{"formula": "Ba2LaTaS6 (barium lanthanum tantalum sulfide)", "sg": "R-3", "xc": "MACE-MPA-0+D3(BJ) (machine-learned potential)", "remark": "without LO-TO splitting", "highest phonon wavenumber at q = 0 (without LO–TO splitting) [cm⁻¹]": 412}
{"formula": "K2NiF4-type Ca2SiO4", "sg": "I4/mmm", "xc": "PET-OMat-S (machine-learned potential)", "remark": "without LO-TO splitting", "highest phonon wavenumber at q = 0 (without LO–TO splitting) [cm⁻¹]": 701}
{"formula": "Si2CN4", "sg": "Aea2", "xc": "r2SCAN", "remark": "without LO-TO splitting", "highest phonon wavenumber at q = 0 (without LO–TO splitting) [cm⁻¹]": 2336}
{"formula": "CsRb3AuICl2", "sg": "Pm", "xc": "PBEsol", "remark": "without LO-TO splitting", "highest phonon wavenumber at q = 0 (without LO–TO splitting) [cm⁻¹]": 124}
{"formula": "Mg4Mn4Si3Ge", "sg": "I4mm", "case": "ε_[110] = +0.5%, uniaxial", "xc": "r2SCAN", "remark": "not the ground state; doubtful: the cells may be in different spin or electronic states, so their differences needn't come from the stated change; without LO-TO splitting", "highest phonon wavenumber at q = 0 (without LO–TO splitting) [cm⁻¹]": 345}
{"formula": "TiRh2 intermetallic", "sg": "Cmmm", "xc": "r2SCAN", "remark": "without LO-TO splitting", "highest phonon wavenumber at q = 0 (without LO–TO splitting) [cm⁻¹]": 278}
{"formula": "Ta2Mo2CN", "sg": "P-3m1", "xc": "PET-MAD-S 1.6 (machine-learned potential)", "remark": "without LO-TO splitting", "highest phonon wavenumber at q = 0 (without LO–TO splitting) [cm⁻¹]": 606}
{"formula": "TiSnPtS6 (titanium tin platinum sulfide)", "sg": "R3", "case": "(0001)-plane biaxial strain: +1.2%", "xc": "r2SCAN+D3(BJ)", "remark": "doubtful: the cells may differ in a second way, such as a distortion that only some of them made, so their differences needn't come from the stated change; without LO-TO splitting", "highest phonon wavenumber at q = 0 (without LO–TO splitting) [cm⁻¹]": 327}
{"formula": "CuGa3As2Se2", "sg": "P-4m2", "case": "at 4.5 GPa", "xc": "HSE06", "remark": "without LO-TO splitting", "highest phonon wavenumber at q = 0 (without LO–TO splitting) [cm⁻¹]": 298}
{"formula": "YGe3 (yttrium germanide)", "sg": "Cmcm", "xc": "MACE-MPA-0 (machine-learned potential)", "remark": "without LO-TO splitting", "highest phonon wavenumber at q = 0 (without LO–TO splitting) [cm⁻¹]": 206}
{"formula": "LiMg2GaS4 (lithium magnesium gallium sulfide)", "sg": "I-42m", "xc": "SevenNet-0 (machine-learned potential)", "remark": "without LO-TO splitting", "highest phonon wavenumber at q = 0 (without LO–TO splitting) [cm⁻¹]": 313}
{"formula": "RbCu3TeSe", "sg": "P3m1", "xc": "MACE-MPA-0 (machine-learned potential)", "remark": "without LO-TO splitting", "highest phonon wavenumber at q = 0 (without LO–TO splitting) [cm⁻¹]": 310}
{"formula": "cubic antiperovskite Ca3GeO", "case": "at 2 GPa", "xc": "r2SCAN", "remark": "without LO-TO splitting", "highest phonon wavenumber at q = 0 (without LO–TO splitting) [cm⁻¹]": 370}
{"formula": "Ba4PBiO", "sg": "I4mm", "xc": "PET-OMAD-S (machine-learned potential)", "remark": "without LO-TO splitting", "highest phonon wavenumber at q = 0 (without LO–TO splitting) [cm⁻¹]": 292}
{"formula": "C2MgN2S2", "sg": "P2_1/c", "case": "at the lattice parameters of C2HgN2S2", "xc": "MACE-MPA-0+D3(BJ) (machine-learned potential)", "remark": "without LO-TO splitting", "highest phonon wavenumber at q = 0 (without LO–TO splitting) [cm⁻¹]": 2124}
{"formula": "CdZn3SeTe3", "sg": "Amm2", "case": "+1% biaxial strain in the (010) plane, other dimensions held", "xc": "PBEsol", "remark": "without LO-TO splitting", "highest phonon wavenumber at q = 0 (without LO–TO splitting) [cm⁻¹]": 190}
{"formula": "MgCuIn intermetallic", "sg": "F-43m", "xc": "optPBE-vdW", "remark": "without LO-TO splitting", "highest phonon wavenumber at q = 0 (without LO–TO splitting) [cm⁻¹]": 208}
{"formula": "Be2MgHgSe4 (beryllium magnesium mercury selenide)", "sg": "I-4", "case": "at the lattice parameters of Be2CdHgSe4", "xc": "PBEsol", "remark": "without LO-TO splitting", "highest phonon wavenumber at q = 0 (without LO–TO splitting) [cm⁻¹]": 496}
{"formula": "BaSr2S3 (barium strontium sulfide)", "sg": "Immm", "xc": "r2SCAN", "remark": "without LO-TO splitting", "highest phonon wavenumber at q = 0 (without LO–TO splitting) [cm⁻¹]": 223}
{"formula": "Ba2IrO4 (barium iridium oxide)", "sg": "I4/mmm", "case": "ε_[110] = -0.5%, uniaxial", "xc": "PBEsol", "remark": "without LO-TO splitting", "highest phonon wavenumber at q = 0 (without LO–TO splitting) [cm⁻¹]": 599}
{"formula": "Co3Si (cobalt silicide)", "sg": "Pm-3m", "case": "(111)-plane biaxial strain: +1.5%, cell clamped out of plane", "xc": "HISS", "remark": "without LO-TO splitting", "highest phonon wavenumber at q = 0 (without LO–TO splitting) [cm⁻¹]": 307}
{"formula": "Hf3ZrGe4Sb4", "sg": "I4mm", "case": "at 1 GPa", "xc": "PBEsol", "remark": "without LO-TO splitting", "highest phonon wavenumber at q = 0 (without LO–TO splitting) [cm⁻¹]": 228}
{"formula": "Mn2OsSn intermetallic", "sg": "F-43m", "case": "at the lattice parameters of Mn2FeSn", "xc": "r2SCAN", "remark": "without LO-TO splitting", "highest phonon wavenumber at q = 0 (without LO–TO splitting) [cm⁻¹]": 255}
{"formula": "BeZn3S2Se2", "sg": "Cmm2", "case": "(001)-plane biaxial strain: +1%", "xc": "r2SCAN", "remark": "without LO-TO splitting", "highest phonon wavenumber at q = 0 (without LO–TO splitting) [cm⁻¹]": 463}
{"formula": "Zr2GaC MAX phase", "xc": "PBEsol", "remark": "without LO-TO splitting", "highest phonon wavenumber at q = 0 (without LO–TO splitting) [cm⁻¹]": 580}
{"formula": "ZrScRh10 intermetallic", "sg": "C2/m", "case": "ε_[100] = -2.25%, uniaxial", "xc": "r2SCAN", "remark": "without LO-TO splitting", "highest phonon wavenumber at q = 0 (without LO–TO splitting) [cm⁻¹]": 254}
{"formula": "ordered HgSe0.75S0.25", "sg": "Amm2", "case": "ε_[010] = -1.5%, uniaxial", "xc": "MACE-MPA-0 (machine-learned potential)", "remark": "without LO-TO splitting", "highest phonon wavenumber at q = 0 (without LO–TO splitting) [cm⁻¹]": 214}
{"formula": "Pb6S5Se", "sg": "P-3m1", "xc": "PBEsol", "remark": "without LO-TO splitting", "highest phonon wavenumber at q = 0 (without LO–TO splitting) [cm⁻¹]": 230}
{"formula": "YSn intermetallic", "sg": "Cmcm", "xc": "HSE06", "remark": "without LO-TO splitting", "highest phonon wavenumber at q = 0 (without LO–TO splitting) [cm⁻¹]": 179}
{"formula": "B2NP", "sg": "P3m1", "case": "+2% biaxial strain in the (10-10) plane", "xc": "GFN1-xTB (tight binding)", "remark": "without LO-TO splitting", "highest phonon wavenumber at q = 0 (without LO–TO splitting) [cm⁻¹]": 900}
{"formula": "Li2CdSiSe2STe", "sg": "Cm", "case": "(001)-plane biaxial strain: +2.4%", "xc": "PBEsol", "remark": "without LO-TO splitting", "highest phonon wavenumber at q = 0 (without LO–TO splitting) [cm⁻¹]": 477}
{"formula": "CdInGaSe2Te2", "sg": "C2", "case": "ε_[001] = -1.2%, uniaxial", "xc": "r2SCAN", "remark": "without LO-TO splitting", "highest phonon wavenumber at q = 0 (without LO–TO splitting) [cm⁻¹]": 236}